Simulation summary

DFT (PBEsol) run on tetragonal ZrNb2N (P4/nmm, tetragonal), (100) face, 9.8 Å slab finished: surface formation energy = 2.5 J/m2
PET-MAD-S 1.6 (machine-learned potential) run on tetragonal Ag2GaBS4 (I-4, tetragonal), (100) face, 5.5 Å slab finished: surface formation energy = 0.6 J/m2
SG4 run on trigonal AgCu2 (P-3m1, trigonal), (11-20) face, 6.7 Å slab finished: surface formation energy = 1.4 J/m2
DFT (PBEsol) run on monoclinic CsHSe (P21/m, monoclinic), (010) face, 11.1 Å slab finished: surface formation energy = 0.1 J/m2
PET-OMat-S (machine-learned potential) run on La5Ir2Zn5 (C2/m), (100) surface, 5.7 Å film finished: surface formation energy = 0.8 J/m2
DFT (PBEsol) run on hexagonal V4AuAlC2 (P-6m2, hexagonal), (11-20) face, 5.8 Å slab finished: surface formation energy = 3.0 J/m2
DFT (PBEsol) run on lithium azide (LiN3), (010) face, 8.2 Å slab finished: surface formation energy = 0.2 J/m2
rMS-RPBEl run on Y2HfP3 (I4/mmm), (110) surface, 13.6 Å film (remark: doubtful: it includes the strain energy of another functional's geometry) finished: surface formation energy = 0.6 J/m2